Calculated properties

r2SCAN + a Boltzmann size-effect model gives MoPt2-type WPt2 (single-crystalline, (101) top surface, I ∥ [010], specularity parameter p = 0 at all surfaces) (remark: not checked against measurements; its bulk resistivity comes from a calculation that missed its lab check) a ρ(295 K) of a square wire, w = h = 5 nm of 46.6 micro-ohm cm, a ρ(295 K) of a square wire, w = h = 10 nm of 33.3 micro-ohm cm and a ρ(295 K) of a square wire, w = h = 20 nm of 26.7 micro-ohm cm.